Calculated properties

Crystal & System & Theory & Remark & Result \\
\hline
reaction Al(C2H5)3* → Al(C2H5)2* + C2H5* on Al-terminated θ-CuAl2(001) precovered with 1.1 iPr-amd per nm² & 1.83 nm² cell, iPr-amd: N,N'-diisopropylacetamidinate & rev-vdW-DF2 & this method missed its lab check on clean surfaces' barriers; no saddle was found on the path; the clean surface's cell may differ in width & energy of the proposed path's top less that on the clean surface, both relative to the gas 0.02 eV \\
gas-phase oxidative addition RhCp + SiHCl3 → RhH(SiCl3)Cp & - & ωB97M-V//ωB97X-D3(BJ) & this method missed its lab check on transition metals' reaction enthalpies; an atom bridges the metal and another atom in the product & reaction enthalpy at 298 K -203.4 kJ/mol; Gibbs energy of reaction at 100 °C and 1 bar -139.1 kJ/mol; Gibbs energy of reaction at 200 °C and 1 bar -121.0 kJ/mol; Gibbs energy of reaction at 300 °C and 1 bar -103.0 kJ/mol; Gibbs energy of reaction at 400 °C and 1 bar -85.0 kJ/mol \\
gaseous As(iPr)3 & name: triisopropylarsine & G0W0@ωB97X-D3(BJ)//ωB97X-D3(BJ) & - & binding energy of occupied level 1 (counted from the highest, with levels of like energy grouped) 8.1 eV; binding energy of occupied level 2 (counted from the highest, with levels of like energy grouped) 9.8 eV; binding energy of occupied level 3 (counted from the highest, with levels of like energy grouped) 12.0 eV; binding energy of occupied level 4 (counted from the highest, with levels of like energy grouped) 12.3 eV; binding energy of occupied level 5 (counted from the highest, with levels of like energy grouped) 13.6 eV; binding energy of occupied level 6 (counted from the highest, with levels of like energy grouped) 14.0 eV \\
hydroxylated monoclinic ZrO$_2$(-111) with 4.5 bridging OH per nm² & ordered monolayer of the silanetriol C18H40O3Si (O-H* + R-Si(OH)3 → O-Si(OH)2R* + H2O, R = octadecyl), 4.51 molecules/nm², 2 per cell & r2SCAN+rVV10 on rev-vdW-DF2 geometries & this kind of calculation missed its lab check; such changes were mostly too negative; the silanes aren't cross-linked; includes a rearrangement of the surface & change in work function on coating (the step in the vacuum level, with no band bending) 0.84 eV \\